Calculated properties

Task: estimate the r2SCAN+rVV10 shifted to the HSE06 gap result for C15H11ClO in P-1, #2.
Answer: n(589 nm, E nearly ⊥ ac) 1.61, RI at 589 nm (vibration direction 21° from a) 1.95 and principal refractive index at 589 nm (axis inclined 22° to c) 2.41

Q: What does r2SCAN+rVV10 give for CaSnAs in P4/nmm, #129?
A: The barycentre of the filled part of the As 4p band referenced to the Fermi energy is -2.13 eV.

Task: estimate the r2SCAN meta-GGA result for AuSb2As in Cm, #8.
Answer: average partial charge on gold by Bader partitioning -0.49 e, average partial charge on antimony by Bader partitioning 0.42 e and average partial charge on arsenic by Bader partitioning -0.34 e

Q: What does r2SCAN meta-GGA give for Ba2PdZn3Sn4 in P-4m2, #115?
A: The CIE L* is 79, the a* value is -5, the CIELAB b* is 1 and the CIELAB chroma C* is 5.

Q: What does r2SCAN meta-GGA give for V5Ga4 in I4/mmm, #139?
A: The N_3d(EF) of V in states/(eV·V atom) is 0.67, the N_4s(EF) of Ga in states/(eV·Ga atom) is 0.023 and the N_4p(EF) of Ga in states/(eV·Ga atom) is 0.13.

Q: What does r2SCAN shifted to the HSE06 gap give for LiVO2F2 in P21/c, #14?
A: The RI at 589 nm (vibration direction 24° from a) is 1.99, the real part of the refractive index for E ∥ b at 589 nm is 2.15 and the principal refractive index at 589 nm (axis inclined 38° to c) is 2.24.

Q: What does r2SCAN meta-GGA give for BaIr4Sn6 in I-42m, #121?
A: The elastic modulus c11 is 225 GPa, the elastic modulus c12 is 58.4 GPa, the elastic modulus c13 is 73.1 GPa, the elastic modulus c33 is 254 GPa, the elastic modulus c44 is 68.7 GPa and the elastic modulus c66 is 13.3 GPa.

Q: What does r2SCAN meta-GGA give for La2Pt4Zn3Ga in P-4m2, #115?
A: The formation energy is -0.92 eV/atom.

Q: What does r2SCAN+rVV10 shifted to the HSE06 gap give for KTlNbCl6 in P-31c, #163?
A: The refractive index for 589 nm light polarised normal to the c axis is 1.74 and the index of refraction for c-polarized light (589 nm) is 1.80.

Q: What does r2SCAN meta-GGA give for IrCu2 in C2/m, #12?
A: The N(EF) including spin-orbit coupling is 0.52 per eV per atom and the SOC-corrected cohesive energy is 4.68 eV/atom.

Task: estimate the r2SCAN meta-GGA result for Ba2YCu5S6 in C2/m, #12.
Answer: G 33.3 GPa, Young's modulus of elasticity 84.7 GPa, Poisson's coefficient ν 0.27, density ρ 5.14 g cm⁻³, B 60.0 GPa and universal elastic anisotropy (AU) 0.66

Q: What does r2SCAN meta-GGA give for La3RhPt in P21/m?
A: The CIE L* is 76, the a* value is 1, the CIELAB b* is 6 and the CIELAB chroma C* is 6.